HSE run on Cu2MnRh5 (I4/mmm) finished: N(E) within ~0.2 eV of E_F = 0.653 states/eV per atom, degree of spin polarisation around E_F = 26.76 %, highest spin magnetic moment among all atomic sites = 4.079 μB
PBEsol+DMFT run on Cl5K2Ni (I4mm) finished: largest lasting magnetic moment of any d shell in the paramagnetic regime = 1.024 μB, maximum instantaneous local moment of a d shell = 1.389 μB
HSE run on BaO9Si4 (C2) finished: bulk elastic modulus = 157 GPa
MACE-MPA-0+D3(BJ) (machine-learned potential) run on Bi2O6PbZr (R3) (remark: without LO-TO splitting) finished: highest phonon wavenumber at q = 0 (without LO–TO splitting) = 558 cm⁻¹
MACE-MPA-0 (machine-learned potential) run on AuHgY4 (P4/mmm) finished: ΔE_f = -0.4 eV per atom
PET-OMat-S (machine-learned potential) run on Al5Mn4Pd (P4/mmm) finished: average volume per atom = 14 Å³/atom
PET-MAD-S 1.6+D3(BJ) (machine-learned potential) run on AsAu2Rb (Cmcm) finished: lowest optical-branch frequency at the BZ center (negative for an imaginary mode) = 14.89 cm⁻¹
HSE run on CrNbO6Sr2 (C2/m), (001)-layered antiferromagnetic order finished: highest spin magnetic moment among all atomic sites = 2.773 μB
PBEsol+D3(BJ) run on Ag6GaZn (P4/mmm) finished: ΔE_f = 0.0 eV per atom
HISS run on Co4Fe3Ge2 (P-3m1) finished: N(E) within ~0.2 eV of E_F = 0.208 states/eV per atom, degree of spin polarisation around E_F = -10.42 %, highest spin magnetic moment among all atomic sites = 3.309 μB
v2-sregTM run on TiCr2NbO8 (C222), at 4.5 GPa finished: N(E) within ~0.4 eV of E_F = 0.199 states/eV per atom, degree of spin polarisation around E_F = 99.83 %, highest spin magnetic moment among all atomic sites = 2.372 μB
MACE-MPA-0 (machine-learned potential) run on cubic Cl6Cs2CuSb finished: elastic stiffness constant C11 = 38.65 GPa, elastic stiffness constant C12 = 11.35 GPa, elastic stiffness constant C13 = 31.50 GPa, elastic stiffness constant C33 = 14.07 GPa, elastic stiffness constant C44 = 13.42 GPa
SOGGA11 run on Bi2Hf6Zn (P-62m) finished: average volume per atom = 23 Å³/atom
r²SCAN+rVV10 run on C6H4BrNO3 (P2_1/c), pressure: 3 GPa (remark: doubtful) finished: hole eff. mass (directional harmonic avg.) = 1.212 m_0
HSEsol run on Ga7Ti (Fm-3m), -0.5% equibiaxial strain in (001) finished: average volume per atom = 16 Å³/atom
r²SCAN+D3(BJ) run on MoTe8W3 (Cm) finished: average volume per atom = 26 Å³/atom